When the (10-10) hexagonal Mn3Cu4Ge2 surface (P-62m, #189) (12.0 Å thick film) is calculated with r2SCAN, the surface energy is 1.25 J/m². We ran LDA on orthorhombic Mo4Pt3Ag (Cmm2, #35) and found that its density of states within about 0.4 eV of the Fermi level is 0.696 states/eV per atom. When Sr2CdO3 (P-3m1) is calculated with sX-LDA, the theoretical band gap is 3.43 eV. We ran PBEsol on the (11-20) rhombohedral ZnGaAsS surface (R3m, #160) (5.9 Å thick film) and found that its surface energy is 0.62 J/m². When the (010) surface of IrSb2 (P21/c) (13.1 Å film) is calculated with TPSS (remark: doubtful: it includes the strain energy of another functional's geometry), the surface energy is 1.15 J/m². We ran PBEsol on neutral La_Co in tetragonal LaRuCoB2 (I-4m2, #119) (relative to the pure elements, supercell of 25 atoms) and found that its formation energy is 5.05 eV. We ran SevenNet-0 (machine-learned potential) on monoclinic Ti3VPd8 (C2/m, #12) and found that its shear modulus (Hill average) is 34.70 GPa, its Young's modulus (Hill average) is 97.29 GPa, its highest zone-centre vibration of the computed cell is 189.1 cm⁻¹, its energy of mixing from VPd2 and TiPd2 in the Immm structure is -14.38 meV/atom, its Poisson's ratio (Hill average) is 0.402 and its longitudinal speed of sound in a polycrystal is 4.732 km/s. When the (110) tetragonal Co2Ni3 surface (I4/mmm, #139) (6.9 Å thick film) is calculated with HSE06, the theoretical band gap is 0.00 eV. When Hf3Ta2S6Se4 (Cm) is calculated with rev-vdW-DF2, the formation energy is -1.33 eV per atom. When the (10-10) rhombohedral BaRh2In surface (R-3m, #166) (8.0 Å thick film) is calculated with PBEsol, the surface energy is 1.21 J/m². We ran HISS on the (11-20) trigonal LaMnSbO6 surface (P312, #149) (10.2 Å thick film) and found that its electron affinity is 4.37 eV. When triclinic Cu2HfSe2Te (P-1, #2) is calculated with r2SCAN, the lattice constant a is 3.961 Å, the lattice constant b is 7.207 Å and the lattice constant c is 10.07 Å. We ran r2SCAN on Hf3Cr3As2P (P-6) and found that its volume is 15.0 Å³ per atom. We ran optB88-vdW on a two-dimensional crystal of orthorhombic WVS4 (Pmma, #51) (layer count 1) (remark: doubtful: it includes the strain energy of another functional's geometry) and found that its formation energy is -0.97 eV per atom. We ran r2SCAN+SOC on the (100) tetragonal YZrGe surface (I4/mmm, #139) (8.2 Å thick film) and found that its surface energy is 1.53 J/m². We ran HSEsol on the (100) surface of Ba2MgBi2 (Cmc21) (7.5 Å film) and found that its theoretical smallest direct gap is 0.528 eV.